{"formula": "AlOF", "sg": "Pmmn", "case": "compare: mixture", "xc": "RPBE against the same mixture", "energy in RPBE above the mixture of its competing phases [meV per atom]": 21}
{"formula": "hexagonal palladium monotelluride", "case": "compare: mixture", "xc": "RPBE against the same mixture", "energy in RPBE above the mixture of its competing phases [meV per atom]": 18}
{"formula": "ZrTa2ReOs2", "sg": "P4/mmm", "case": "compare: mixture", "xc": "RPBE against the same mixture", "energy in RPBE above the mixture of its competing phases [meV per atom]": 25}
{"formula": "Co2RhSn", "sg": "F-43m", "case": "compare: mixture", "xc": "RPBE against the same mixture", "energy in RPBE above the mixture of its competing phases [meV per atom]": 224}
{"formula": "cubic barium yttrium tantalate", "case": "compare: mixture", "xc": "RPBE against the same mixture", "energy in RPBE above the mixture of its competing phases [meV per atom]": -26}
{"formula": "TaReGe", "sg": "Ima2", "case": "compare: mixture", "xc": "RPBE against the same mixture", "energy in RPBE above the mixture of its competing phases [meV per atom]": 129}
{"formula": "YTiB4", "sg": "P6/mmm", "case": "compare: mixture", "xc": "RPBE against the same mixture", "energy in RPBE above the mixture of its competing phases [meV per atom]": 24}
{"formula": "Na2In2GeS6", "sg": "I-42d", "case": "compare: mixture", "xc": "RPBE against the same mixture", "energy in RPBE above the mixture of its competing phases [meV per atom]": -46}
{"formula": "CsLa2I5", "sg": "I4/mcm", "case": "compare: mixture", "xc": "RPBE against the same mixture", "energy in RPBE above the mixture of its competing phases [meV per atom]": 77}
{"formula": "RhPdAs", "sg": "Pnma", "case": "compare: mixture", "xc": "RPBE against the same mixture", "energy in RPBE above the mixture of its competing phases [meV per atom]": -32}
{"formula": "Rb2SrHfO4", "sg": "P2/c", "case": "compare: mixture", "xc": "RPBE against the same mixture", "energy in RPBE above the mixture of its competing phases [meV per atom]": 65}
{"formula": "CaFe2O4 (calcium ferrite)", "sg": "Fd-3m", "case": "compare: mixture", "xc": "RPBE against the same mixture", "energy in RPBE above the mixture of its competing phases [meV per atom]": 108}
{"formula": "GdGaAl", "sg": "P-6m2", "case": "compare: mixture", "xc": "RPBE against the same mixture", "energy in RPBE above the mixture of its competing phases [meV per atom]": 25}
{"formula": "BaSrTh2O6", "sg": "P21/m", "case": "compare: mixture", "xc": "RPBE against the same mixture", "energy in RPBE above the mixture of its competing phases [meV per atom]": 14}